NaNb3O8 (space group Pmmn) by DFT-HSE06 -> calculated Eg 4.22 eV
scandium oxysulphide (space group P2_1/m) by DFT-r2SCAN -> calculated Eg 2.96 eV